We ran DFT-r2SCAN on Nb2Be2Al in Fdd2 and found that its net spin moment is 0.0 μ_B/atom.

When LaO(IO3) in Pca2_1 is calculated with r²SCAN+D4, the net spin moment is 0.0 μ_B/atom.

When Ag2SiP2 in Ibam is calculated with r²SCAN+rVV10, the net spin moment is 0.0 μ_B/atom.

When ThPd2B2C in I4/mmm is calculated with DFT-r2SCAN, the net spin moment is 0.0 μ_B/atom.

When Y2MoO3(SeO3)3 in P-1 is calculated with DFT-r2SCAN, the net spin moment is 0.0 μ_B/atom.

We ran DFT-PBEsol on Hf2Pb in I4/mmm and found that its net spin moment is 0.0 μ_B/atom.

We ran DFT-PBE on PtCdIn in R-3m and found that its net spin moment is 0.0 μ_B/atom.

We ran DFT-PBEsol on SrPb(CO3)2 in R3m and found that its net spin moment is 0.0 μ_B/atom.